Calculations on a surface Co atom (bonded to 9 Co, and to O of the adsorbate; 0.1 Å above the adsorbate-free surface's top heavy atom; one of 2 alike) beside the adsorbed product of the step OMe* → O* + CH3* (earlier: OMe is adsorbed alone) on pristine cobalt (0001) substrate (coverage 1.19 per nm²) with RPBE ΔSCF on r2SCAN+rVV10 geometries (remark: the product may have lower forms; about the mean of a spin-split line) yield a Co 2p3/2 BE shift from the substrate signal of 0.05 eV.